Calculated properties

r²SCAN+rVV10 predicts that MoCl5 adsorbed on a full inhibitor layer of trimethoxy(propyl)silane (bound by Si(nPr)(OMe)3 → SiC5H13O2* + CH3O*; 1.3 per nm²), less one molecule per cell, on bare C54 TiSi₂(001) surface (cell footprint 1.57 nm²) (remark: the slab has a lower form) has a shortest distance from the molecule's Cl to the surface's Ti of 2.35 Å, a shortest distance from the molecule's Mo to the surface's Si of 2.51 Å, a height of the precursor's Mo above the undisturbed layer's top heavy atom of -1.7 Å and a net Bader charge of the adsorbed molecule of -2.00 e.

r²SCAN+rVV10 gives MoCl5 adsorbed on bare TiN(100) surface (cell footprint 1.16 nm²) a shortest distance from the molecule's Cl to the surface's Ti of 2.42 Å, a shortest distance from the molecule's Mo to the surface's N of 2.23 Å, an elongation of the molecule's most stretched Mo-Cl bond on adsorption of 10 % and a net Bader charge of the adsorbed molecule of -1.43 e.

r²SCAN+rVV10 gives MoCl5 adsorbed on a full inhibitor layer of aniline (bound by aniline + OH* → C6H6N* + H2O; 2.7 per nm²), less one molecule per cell, on a-TiO₂ with a surface OH coverage of 4.1 per nm² (cell footprint 1.46 nm²) (remark: one patch of a glass that a learned potential made) a shortest distance from the molecule's Cl to the surface's Ti of 2.41 Å, a shortest distance from the molecule's Mo to an inhibitor's N of 2.06 Å, a height of the precursor's Mo above the undisturbed layer's top heavy atom of -1.6 Å and a net Bader charge of the adsorbed molecule of -0.45 e.

r²SCAN+rVV10 predicts that HfCl4 adsorbed on a full inhibitor layer of butanethiol (bound by BuSH → C4H9S* + H*; 2.5 per nm²), less one molecule per cell, on bare TiC(100) (1.21 nm² cell) has a shortest distance from the molecule's Cl to the surface's Ti of 2.72 Å, a shortest distance from the molecule's Hf to the surface's C of 2.08 Å, a height of the precursor's Hf above the undisturbed layer's top heavy atom of -1.9 Å and a net Bader charge of the adsorbed molecule of -0.54 e.